DFT results

monoclinic Ba4Sr3Ca2 [No. 12] was studied in DFT (r2SCAN), where its density equals 2.89 g/cc.
triclinic C13H15NO4 [No. 2] was studied in r2SCAN+rVV10, where its density equals 1.43 g/cc.
monoclinic Tl3Mo10O30 [No. 12] was studied in r2SCAN+U, where its density equals 5.43 g/cc.
Within DFT (r2SCAN), double perovskite Sr2YbRuO6 is found to have a density of 6.76 g/cc.
Within DFT (r2SCAN), trigonal Ba2PtZn6 [No. 164] is found to have a density of 7.02 g/cc.
monoclinic LaPtAu2 [No. 15] was studied in DFT (r2SCAN) (remark: elastically unstable), where its density equals 14 g/cc.
monoclinic Ag2MnV2Se6 [No. 12] was studied in DFT (r2SCAN), where its density equals 5.48 g/cc.
cubic Hf6Cu7Zn16 [No. 225] was studied in DFT (r2SCAN), where its density equals 10 g/cc.
orthorhombic LaCuSn3 [No. 65] was studied in DFT (r2SCAN), where its density equals 7.31 g/cc.
Within DFT (r2SCAN), cubic MgZrCo4 [No. 216] is found to have a density of 7.20 g/cc.
Within DFT (r2SCAN), tetragonal Sc3IrGa2 [No. 123] (remark: elastically unstable) is found to have a density of 7.20 g/cc.
Within DFT (r2SCAN), monoclinic Ca8Cu2In [No. 12] (remark: elastically unstable) is found to have a density of 2.66 g/cc.
tetragonal Sr2RhAu3Ge4 [No. 115] was studied in DFT (r2SCAN), where its density equals 9.24 g/cc.
Within DFT (r2SCAN), BaV2O5(SeO3) [Pnma] is found to have a density of 4.36 g/cc.
monoclinic Ba2Cu2RuO6 [No. 12] was studied in DFT (r2SCAN), where its density equals 6.39 g/cc.
Within r2SCAN+rVV10, hexagonal V3Se4S2 [No. 187] is found to have a density of 4.89 g/cc.
tetragonal SrAgZn2F8 [No. 82] was studied in DFT (r2SCAN), where its density equals 4.95 g/cc.
Within DFT (r2SCAN), SrTeF6 [C2/m] is found to have a density of 4.37 g/cc.
InMoO4F [C2/m] was studied in DFT (r2SCAN), where its density equals 4.09 g/cc.
monoclinic Ba8AuGe2 [No. 12] was studied in DFT (r2SCAN), where its density equals 5.10 g/cc.
tetragonal La2CuGa3Al4 [No. 115] was studied in DFT (r2SCAN), where its density equals 5.51 g/cc.
hexagonal La6RuSn2 [No. 189] was studied in DFT (r2SCAN), where its density equals 6.89 g/cc.
Within DFT (r2SCAN), monoclinic AlNb(PO4)2(SO4) [No. 9] is found to have a density of 2.99 g/cc.
Within DFT (r2SCAN), Mg6ZnIn12 [R-3] is found to have a density of 5.80 g/cc.